DFT results

Compound	Space group	Method	Remark	Total magnetic moment per atom [μB per atom]	lab value
Mn3As	Cmcm, No. 63	DFT (r2SCAN)	-	0.0	-
In3AlO6	R-3, No. 148	hybrid DFT (HSE06)	-	0.0	-
GaGeO3	P-31m, No. 162	hybrid DFT (HSE06)	-	0.0	-
Sr2PtZn3	Cm	DFT (r2SCAN)	-	0.0	-
AsHS2	Pna21	DFT-PBEsol	-	0.0	-
Sc6Sn2O	P-3m1, No. 164	DFT (r2SCAN)	the magnetic order is undecided	0.5	-
NaLiTe	Pnma	HSE06+D3	-	0.0	-
ZnIn2Se2S2	P-42m, No. 111	r²SCAN+rVV10	-	0.0	-
KNiSbO4	C2, No. 5	r²SCAN+U	-	0.0	-
Ti3Sn7O20	Amm2, No. 38	DFT (r2SCAN)	-	0.0	-
Li2BeSiS4	Pc, No. 7	r²SCAN+rVV10	-	0.0	-
hexagonal MnNiSi	-	DFT (r2SCAN)	-	0.0	MnNiSi (Pnma): saturation moment per atom 0.773 μB (300 K, at 20 kOe)
U2Rh12Si7	P-3	DFT (r2SCAN)	the magnetic order is undecided	0.2	-
Y5MgTe4	I4/m, No. 87	r²SCAN+rVV10	-	0.0	-
ErZn2	Imma, No. 74	DFT-PBEsol	4f moments left out	0.0	-
PaZrTc2	P2_1/m, No. 11	DFT (r2SCAN)	-	0.0	-